{"formula": "Be3HgTeS3", "sg": "R3m", "xc": "LDA", "remark": "doubtful: it includes the strain energy of another functional's geometry", "excess enthalpy over a mechanical mixture of P-43m Be3HgTe4 and P-43m Be3HgS4 [meV per atom]": 54.87}